Computed values

| Compound | Symmetry | Theory | Alloy formation enthalpy from the R-3m parent compounds YAgSeTe and YAgSTe [meV per atom] |
|---|---|---|---|
| Ag2Y2SeSTe2 | Cm, #8 | r2SCAN+D3(BJ) | 8.795 |